Computed values

- Ga grain-boundary diffusion in fcc Cu along the Σ5 (210)[001] symmetric tilt boundary: RPBE (remark: the same calculation in r2SCAN missed its lab check) energy penalty for substitutional occupancy by Ga relative to its most stable state there 0.00 eV, substitutional gallium–copper vacancy pair energy relative to the most stable gallium state there 0.23 eV, Ga interstitial(cy) energy relative to the Ga ground-state configuration there 0.24 eV